compound	system	theory	remark	result
thermal atomic layer deposition of rhodium on Rh(211) from rhodium acetylacetonate (Rh(acac)3) and B2H6	doses: 10 Pa for 2 s then 100 Pa for 10 s, with 5 s purges, acac: acetylacetonate	a mean-field microkinetic model on r2SCAN+rVV10//rev-vdW-DF2 (worse than guessing on published processes)	this model missed its lab check; every site acts as a step edge in the model; the model has no sink for the precursor's carbon, so any that stays limits growth; saturation is unsure, as dense layers rebuild the surface; the slab's lower magnetic state isn't used; no growth of Rh, with solid B6O favoured; that may be false, as this functional puts deposition too far uphill; not yet steady	net Rh growth per cycle (100 °C) 0.00 atoms/nm²
AB-type thermal ALD process (A = RhH(PF3)4, B = SiH3CH3) for RhSi on Si-terminated RhSi(011) in the MnP structure (lattice constants b < a < c)	doses: 10 Pa for 2 s then 100 Pa for 10 s, with 5 s purges	a mean-field microkinetic model on rev-vdW-DF2 (worse than guessing on published processes)	this model missed its lab check; growth from the precursor alone may be false; saturation is unsure, as dense layers rebuild the surface; no growth of RhSi, with solid C favoured; that may be false, as this functional puts deposition too far uphill	net Rh growth per cycle (100 °C) 0.00 atoms/nm²; net Si growth per cycle (100 °C) 0.00 atoms/nm²; net Rh growth per cycle (200 °C) 0.00 atoms/nm²; net Si growth per cycle (200 °C) 0.00 atoms/nm²